formula, symmetry, theory, DOS near EF (about ±0.2 eV) [states/eV per atom], Voigt–Reuss–Hill shear modulus [GPa], Young's modulus E in the Hill approximation [GPa], C11 [GPa], C12 [GPa], C13 [GPa]
HfMoSe2Te2, P3m1, rVV10, 0.381, 21.20, 52.80, 87.10, 17.14, 18.74